Simulation summary

With r2SCAN, we obtain for a S atom occupying a N lattice site in CrMo3C2N2 (#164) (1 out of 8) (remark: doubtful) an energy of substitution of 1.74 eV.
Calculations on the K-Ba-Sr-Ca compound K2Ba3SrCa2 (#160) with PET-OMAD-S (machine-learned potential) yield a formation energy from the elements of 0.10 eV per atom.
Calculations on an ultrathin sheet of 2H-vanadium(IV) sulfide (1 monolayer) with PBE+D3(BJ) yield a formation energy from the elements of -0.90 eV per atom.
With PBEsol, we obtain for In2AlAs2Sb(11-20) (#156) (6.5 Å thick film) an ionization potential (IP) of 4.94 eV.